At the r²SCAN level, the Y2Co15Ga2(21-31) surface in R-3m shows a surface energy per unit area of 2.09 J m-2.
According to r²SCAN, the (110) surface of AgInMo2O8 (silver indium molybdate) in P2/c has a surface energy per unit area of 0.53 J m-2.
According to r²SCAN, the DyBi2O4Cl(001) surface in P4/mmm has a surface energy per unit area of 0.38 J m-2.
At the r²SCAN level, the Ag8PdGa7O16(110) surface in C2/m shows a surface energy per unit area of 1.26 J m-2.
At the r²SCAN+rVV10 level, the CNSOF5(102) surface in Pnma shows a surface energy per unit area of 0.12 J m-2.
At the r²SCAN level, the (110) surface of Pd4Se in P-421c shows a surface energy per unit area of 1.18 J m-2.
According to r²SCAN+rVV10, the Gd(SH)S(0001) surface in R-3m has a surface energy per unit area of 0.16 J m-2.
At the r²SCAN level, the (31-1) surface of Li2Ba2HfS5 in C2/m shows a surface energy per unit area of 0.39 J m-2.
According to r²SCAN+rVV10, the (11-1) surface of Cu2Al2Te3S in C2 has a surface energy per unit area of 0.54 J m-2.
According to r²SCAN+rVV10, the CuHg2BSe4(100) surface in I-4 has a surface energy per unit area of 0.46 J m-2.
According to r²SCAN, the (11-28) surface of MoNiP2 in P63/mmc (no spin) has a surface energy per unit area of 1.73 J m-2.
At the r²SCAN+rVV10 level, the (102) surface of kesterite Cu2ZnSnSe4 in I-4 shows a surface energy per unit area of 0.61 J m-2.